Q: What does PBEsol ΔSCF on r2SCAN geometries give for the S(O)-Mg(Hf) complex in monoclinic hafnium dioxide (charge -2, on the O site with 3 Hf at 2.04 to 2.14 Å, atom: Hf with 6 O at 2.04 to 2.27 Å and 1 S at 2.49 Å, 2.5 Å from the defect) (remark: such values missed their lab check, which had only other elements; the frozen core may make Hf's shifts 10 to 20% too large)?
A: The E_B(Hf 4f) − E_B(Hf 4f, perfect crystal) is -0.62 eV.

Q: What does PBEsol ΔSCF on HSE06 geometries give for a Hf atom (bonded to 6 O at 1.93 to 2.57 Å; 4.6 Å from the defect's centre; 1.4 Å into the orthorhombic Hf0.5Zr0.5O2 from the interface) at an O vacancy with added H (charge +3; 1.4 Å into the amorphous SiO2 from the interface) in a stack of Hf₀.₅Zr₀.₅O₂ (orthorhombic, (100) orientation) on SiO₂ (amorphous) (remark: atoms' shifts narrowly missed their lab check; one small model of the interface; the alloy is an ordered stand-in; includes a wider rearrangement of the stack; atoms move off their sites; the passivant doesn't stay bonded at the defect; the frozen core made Hf's shifts 21% too large in test molecules)?
A: The Hf 4f core-level shift from the average line within undefected orthorhombic-phase Hf₀.₅Zr₀.₅O₂ is 0.33 eV, the ΔE_IS(Hf 4f) relative to the mean line in defect-free o-Hf₀.₅Zr₀.₅O₂ is 0.19 eV and the final-state contribution to the Hf 4f core-level shift relative to the average line inside defect-free orthorhombic Hf₀.₅Zr₀.₅O₂ is 0.14 eV.